{"compound": "AgCoCuSn", "space_group": "F-43m, No. 216", "system": "at 5 GPa", "method": "DFT (PBEsol)", "unit-cell edge length a [Å]": 6.099, "mass per unit volume [g/cm^3]": 10.22, "average nearest-neighbor distance [Å]": 2.641, "min. Ag–1NN distance [Å]": 2.641, "distance from silver to the furthest atom in its first coordination sphere [Å]": 2.641, "ΔV/V0 [%]": -3.419}
{"compound": "La5O9Y", "space_group": "R3, No. 146", "system": "(0001) in-plane biaxial strain of +3.6%, no out-of-plane cell relaxation", "method": "DFT (PBE)", "average nearest-neighbor distance [Å]": 2.382, "min. La–1NN distance [Å]": 2.375, "distance from lanthanum to the furthest atom in its first coordination sphere [Å]": 2.918}
{"compound": "γ-BrCu", "space_group": "F-43m, No. 216", "system": "initialized as B3 (zinc blende)", "method": "PET-MAD-S 1.6+D3(BJ) (machine-learned potential)", "ΔE relative to P63/mmc [meV atom⁻¹]": -45.49}
{"compound": "ScZnSi", "space_group": "P-6m2", "method": "DFT (r2SCAN)", "V/N [Å³ per atom]": 16.4}
{"compound": "Cl2La2P2Sr", "space_group": "Cc, No. 9", "system": "(001)-plane biaxial strain: +1%", "method": "DFT (PBEsol)", "calculated band-gap energy [eV]": 1.02}
{"compound": "GaP", "space_group": "R-3m, No. 166", "system": "(0001)-plane biaxial strain: +0.75%", "method": "DFT (LDA)", "E_strained − E_unstrained [meV atom⁻¹]": 1.335, "avg. in-plane stress (+ = tension) [GPa]": 1.430}
{"compound": "NaNbO3", "space_group": "R3m, No. 160", "method": "HSE06@PBE", "calculated band-gap energy [eV]": 4.25, "experiment": "NaNbO3 (perovskite, Pbcm): band gap 3.3 eV"}
{"compound": "Mo2SSe3", "space_group": "P-3m1, No. 164", "method": "optB88-vdW", "V/N [Å³ per atom]": 20.8}
{"compound": "O4TiW", "space_group": "Cmmm, No. 65", "system": "(100)-plane biaxial strain: -1.5%", "method": "DFT (PBEsol)", "V/N [Å³ per atom]": 10.5}
{"compound": "Au3Ba2O8Sc3", "space_group": "R32, No. 155", "method": "DFT (PBE)", "mass per unit volume [g/cm^3]": 7.193, "average nearest-neighbor distance [Å]": 2.104, "unit-cell edge length a [Å]": 8.954, "lattice constant c [Å]": 11.25, "average Sc-site bond length (4 nearest neighbors) [Å]": 2.142}
{"compound": "Pb3SSn3Te5", "space_group": "Pmmm, No. 47", "system": "under uniaxial strain of +1.5% in the [001] direction", "method": "DFT (r2SCAN)", "distance from tellurium to the furthest atom in its first coordination sphere [Å]": 3.287, "average lateral strain [%]": -0.428}
{"compound": "In3SSe2", "space_group": "Cm, No. 8", "method": "PBE+D3(BJ)", "E_form [eV per atom]": -0.51}
{"compound": "As2AuBaIn", "space_group": "P3m1, No. 156", "method": "MACE-MPA-0 (machine-learned potential)", "V/N [Å³ per atom]": 28.5}
{"compound": "BiSbTe3", "system": "sheet", "method": "DFT (PBE)", "unit-cell edge length a [Å]": 4.367, "b-axis length [Å]": 7.586, "average nearest-neighbor distance [Å]": 3.048, "out-of-plane distance between the outermost atoms [Å]": 7.508}
{"compound": "GaInS2", "space_group": "P63mc, No. 186", "method": "r²SCAN+rVV10", "calculated direct band gap [eV]": 1.472}
{"compound": "Cu2GaO4Sc", "space_group": "P-3m1, No. 164", "method": "SevenNet-l3i5 (machine-learned potential)", "bulk modulus B [GPa]": 145}